With r2SCAN shifted to the HSE06 gap, we obtain for Li₂AlBS₄ [I4̄] a refractive index at long wavelengths of 2.14, an electronic permittivity of 4.57, a refractive index at 589 nm of 2.20, a birefringence at long wavelengths of 0.009, a birefringence at 589 nm of 0.013 and a Abbe number of 26. Calculations on Ca₃(AsO₄)₂ [R3̄m] with r2SCAN shifted to the HSE06 gap yield a refractive index at long wavelengths of 1.78, an electronic permittivity of 3.16, a refractive index at 589 nm of 1.80, a birefringence at long wavelengths of 0.015, a birefringence at 589 nm of 0.014 and a Abbe number of 55.